Task: estimate the HSE06 on r2SCAN geometries result for an O atom (bonded to 2 In and 1 Ga at 1.91 to 2.12 Å) in InGaZnO4 in a low-density amorphous state at 4.75 g/cm³ (defect-free, quenched sample 4) (remark: such values missed their lab check; a learned potential made the glass).
Answer: C_Q (e²qQ/h) of ¹⁷O 6.23 MHz